First-principles data

Calculations on Al6AsN5 (P31m) with AFQMC yield an atomization energy per atom of 5.357 eV/atom.